First-principles data

| Formula | System | Theory | Remark | Longest W-F bond length in the adsorbate [angstrom] | W–O bond distance in the adsorbate [angstrom] |
|---|---|---|---|---|---|
| WOF4 on Si-terminated tetragonal WSi2(112) with 14.5 preadsorbed F atoms per nm² | 1.24 nm² cell | rev-vdW-DF2 | the surface itself rearranges; the layer has a lower arrangement that the search missed; may include a further rebuilding of the surface | 1.89 | 1.69 |